First-principles data

MACE-MPA-0 (machine-learned potential) gives Cs on the Ba site (Cs_Ba) in Ba1 Rh2 Zn2 in I4/mmm, no. 139 (1 in 5) a substitution energy of 2.04 eV.
rVV10 gives Ta substituting for Sb (5-fold site) in stibnite Sb2S3 in Pnma (1 in 16) (remark: doubtful) a substitution energy of -0.13 eV.
r2SCAN predicts that Zn on the Cd site (Zn_Cd) (site 2 of 3) in Cd3 In1 O6 Sc1 in R3m, no. 160 (1 in 12) has a substitution energy of -0.87 eV.
HSE06 gives Cd on the Cu site (Cd_Cu) in Cu1 Rb1 Te3 in C2/c, no. 15 (1 in 6) (remark: doubtful: it includes the strain energy of another functional's geometry) a substitution energy of -0.41 eV.
PET-OMAD-S (machine-learned potential) predicts that In substituting for B in Ga2AlBN4 in P-42m (1 in 4) has a substitution energy of 1.54 eV.
r2SCAN+SOC gives Cd on the Mg site (Cd_Mg) (site 1 of 2) in Mg2 Rh1 Sr1 in R3m, no. 160 (1 in 16) a substitution energy of -0.31 eV.
optPBE-vdW predicts that Pb substituting for Sr in SrWO4 in C2/c (1 in 4) (remark: doubtful: it includes the strain energy of another functional's geometry) has a substitution energy of 4.61 eV.
r2SCAN gives Ca on the W site (Ca_W) in triclinic copper tungstate in P-1, no. 2 (1 in 4) (remark: not the ground state) a substitution energy of 5.27 eV.